Calculated properties

We ran rev-vdW-DF2 on SiBr2N(CH3)2 surface species on a Mo3Si(110) slab with silicon termination and found that its longest Si-Br bond length within the adsorbate is 2.39 Å. We ran LAK on r²SCAN geometries on a Zn atom (bonded to 4 O; 2.25 Å from the defect) at interstitial H (charge +1; as a hydroxyl; nearest metals Zn at 2.2 Å, In at 2.5 Å, In at 2.5 Å, Zn at 2.7 Å and In at 2.8 Å) in amorphous ternary oxide containing indium and zinc in a mole ratio of 5 to 1 (remark: such values missed their lab check; a learned potential made the glass; the sign means little, as η is near 1) and found that its quadrupole coupling C_Q of ⁶⁷Zn is -20.2 MHz. When F diffusing interstitially in zincblende SiGe (space group F-43m) (an ordered alloy, path: the lowest for long-range travel, charge -1) is calculated with r2SCAN (remark: not checked against measurements), the lowest principal value of the saddle's elastic dipole less the ground state's orientation average (positive if it expands the crystal) is -6.5 eV, the middle principal value of the saddle's elastic dipole less the ground state's orientation average (positive if it expands the crystal) is -0.8 eV and the highest principal value of the saddle's elastic dipole less the ground state's orientation average (positive if it expands the crystal) is 9.1 eV. We ran rev-vdW-DF2 on the reaction CH3CHCHCH2* → CH2CHCHCH2* + H* on Rh(111) (remark: this method missed its lab check) and found that its activation barrier from the adsorbed reactant is 0.53 eV. When an N atom (bonded to 2 C and Si, and to Al of the surface) of intact adsorbed SiH2(NMe2)2 on clean NiAl(110) (coverage 1.08 per nm²) is calculated with r²SCAN ΔSCF on r²SCAN+rVV10 geometries (remark: not checked against measurements), the core-level N 1s binding-energy shift (relative to N bonded to 2 C and Si in gaseous SiH2(NMe2)2, after adding the adsorbate-free surface's work function) is 0.15 eV, the initial-state part of the N 1s shift (relative to N bonded to 2 C and Si in gaseous SiH2(NMe2)2, after adding the adsorbate-free surface's work function) is 2.61 eV and the final-state (screening) part of the N 1s shift (relative to N bonded to 2 C and Si in gaseous SiH2(NMe2)2, after adding the adsorbate-free surface's work function) is -2.46 eV. When cerium-doped Hf0.5Zr0.5O2 in the polar Pca2_1 phase, Ce on 6.25% of cation sites (clamped to the polar phase's (111) plane at -2% biaxial strain, in its own lowest orientation, one quasi-random Hf15Zr15Ce2O64 cell) is calculated with PBEsol (remark: not checked against measurements), the energy relative to the polar Pca21 film is -0.3 meV per formula unit. We ran PBEsol ΔSCF on r²SCAN+rVV10 geometries on a C atom (in a molecule with no bond to the surface; bonded to 3 F and C) of intact adsorbed CF3COOH on amorphous SiO2 with 4.1 Si-CH3 groups/nm² (coverage 0.69 per nm²) (remark: not checked against measurements; one small patch, and a learned potential made the glass) and found that its core-level C 1s binding-energy shift (relative to C bonded to 3 F and C in gaseous CF3COOH) is -1.39 eV. We ran r²SCAN-D4/SMD//B3LYP-D4 on Si–O bond cleavage in SiH(OSiH3)2–OSiH3 (HSQ cluster model) by HF in aqueous solution (3 further explicit waters, etchant at 1 mol/L, associative path) (remark: this method missed its lab check; the change with temperature is unreliable) and found that its log10 of the Eyring rate per bond in s⁻¹ (80 °C, 1 mol/L of etchant) is 3.2. When a hydroxyl's O at interstitial H (charge +1) in amorphous ternary oxide containing indium and zinc in a mole ratio of 1 to 1 is calculated with r²SCAN with half a core hole (remark: such values missed their lab check; a learned potential made the glass; some sites aren't minima in HSE06; most sites include a lasting rearrangement of the glass), the shift of the onset of the O K-edge absorption (relative to the same atom without the defect, highest of 15 sites) is 2.74 eV, the scatter (1σ) of the shift of the onset of the O K-edge absorption (over 15 sites) is 0.45 eV, the shift of the onset of the O K-edge absorption (relative to the same atom without the defect, mean over the 5 sites where it's bonded to 2 In and 1 Zn) is 1.86 eV, the shift of the onset of the O K-edge absorption (relative to the same atom without the defect, mean over the 4 sites where it's bonded to 3 In) is 1.89 eV, the shift of the onset of the O K-edge absorption (relative to the same atom without the defect, mean over the 3 sites where it's bonded to 1 In and 2 Zn) is 2.19 eV and the shift of the onset of the O K-edge absorption (relative to the same atom without the defect, mean over the 3 sites where it's bonded to 3 Zn) is 2.01 eV. When amorphous indium gallium zinc oxide (In:Ga:Zn = 2:3:1 in atomic ratio) with interstitial hydrogen (174-atom sample no. 2) is calculated with HISS + transition-state theory with r²SCAN prefactors (remark: a learned potential made the glass; the activation energy is too high, to judge by measurements), the log10 of the defect's diffusivity in cm²/s (charge +1, at 100 °C) is -21.0, the log10 of the defect's diffusivity in cm²/s (charge +1, at 200 °C) is -16.9, the log10 of the defect's diffusivity in cm²/s (charge +1, at 300 °C) is -14.3 and the log10 of the defect's diffusivity in cm²/s (charge +1, at 400 °C) is -12.4. We ran ωB97M-V//ωB97X-D3(BJ) on the gas-phase dissociative ionization e⁻ + HfHCl → HfH⁺ + Cl + 2 e⁻ (remark: not checked against measurements; spin-contaminated) and found that its thermochemical threshold energy at 0 K is 11.97 eV. We ran rev-vdW-DF2 on 4-layer WSe2 with AbA BaB AbA BaB stacking (sites lettered from the bottom, anions in capitals) (remark: not checked against measurements) and found that its mean electrostatic potential at layer 2's atoms minus layer 1's (from the bottom) is 9.7 mV, its mean electrostatic potential at layer 3's atoms minus layer 2's (from the bottom) is 0.0 mV and its mean electrostatic potential at layer 4's atoms minus layer 3's (from the bottom) is -9.7 mV.